First-principles data

crystal	symmetry	functional	E_f [eV atom⁻¹]	experiment
Co7Ni3	Amm2	PBEsol	0.0	-
PbAs2O6	P-31m	r²SCAN	-1.4	-
AlTi3N4	Pm-3m	r²SCAN	-1.7	-
SiSe	Cmc21	optB86b-vdW	-0.3	-
AgAuCd2	Fm-3m	r²SCAN	-0.2	-
Cu2Sc2O5	Pna21	r2SCAN+U	-2.5	-
BaHgS2	Pmc21	r2SCAN+rVV10	-1.4	-
Nd3Lu	Pm-3m	r²SCAN	0.0	-
beta-Zn3(PO4)2	-	r2SCAN+rVV10	-2.2	Zn3(PO4)2 (phase not stated): formation enthalpy = -2899.5 kJ/mol, or -2.3116 eV/atom (298 K)
PdAu	I41/amd	r²SCAN	-0.1	-
KAgCd	Imm2	r²SCAN	0.0	-
Li3Ba2TaN4	C2/c	r²SCAN	-1.0	-